Calculations on Sc2Nb2AuAg (P-1, no. 2) (C2/m order) with revPBE yield a computed band gap of 0.00 eV. With HSE06@PBE, we obtain for Cd2Bi2S4IBr (Cm, no. 8) a computed band gap of 2.52 eV.